First-principles data

crystal, case, functional, remark, result
free pair of neutral krypton and ruthenium atoms, "lowest-energy state found, zero impact parameter, as a function of c.m. collision energy", scalar-relativistic ωB97M-V, not checked against measurements, apsis of the collision at 1 eV 2.215 Å; apsis of the collision at 3 eV 1.958 Å; apsis of the collision at 10 eV 1.688 Å; apsis of the collision at 30 eV 1.425 Å; apsis of the collision at 100 eV 1.143 Å; apsis of the collision at 300 eV 0.901 Å
"ZrO2 in the tetragonal P42/nmc structure with Bi replacing 18.8% of the cations, charge-balanced by vacancies on 4.69% of the O sites", "zero external stress, random alloy modelled by one Zr26Bi6O61 SQS", r²SCAN+rVV10, -, cell volume normalised by the number of cation sites 34.83 Å³
gaseous CHF=CF, "name: 1,2-difluorovinyl radical", B2GP-PLYP-D3(BJ)//ωB97X-D3(BJ), -, adiabatic electron affinity 1.98 eV
"Si(nPr)(OMe)3 adsorbed on Si(100)-(2×1), with one H on each dimer atom", "coverage 0.42 per nm², intact", HSE06-D3//r²SCAN+rVV10, not checked against measurements, "adsorption energy, negative when adsorption is favourable -0.62 eV"